compound & symmetry & theory & result \\
\hline
InTe & Fm-3m & r2SCAN+rVV10 & Drude plasma frequency for E ∥ a 6.77 eV; b-axis plasma energy ħω_p 6.77 eV; ω_p (E ∥ c) 6.77 eV; max. eigenvalue of the ω_p tensor 6.77 eV \\
YTe2Se & Cmcm & r2SCAN meta-GGA & Drude plasma frequency for E ∥ a 8.14 eV; b-axis plasma energy ħω_p 0.42 eV; ω_p (E ∥ c) 8.11 eV; r2SCAN mean in-plane plasma frequency ω_p,∥ 8.12 eV \\
InCd & P4/nmm, #129 & r2SCAN+rVV10 & Drude plasma frequency for E ∥ a 9.57 eV; b-axis plasma energy ħω_p 9.57 eV; ω_p (E ∥ c) 7.64 eV; max. eigenvalue of the ω_p tensor 9.57 eV \\
Mg2SbN & P63/mmc & r2SCAN meta-GGA & Drude plasma frequency for E ∥ a 7.95 eV; b-axis plasma energy ħω_p 7.95 eV; ω_p (E ∥ c) 0.11 eV \\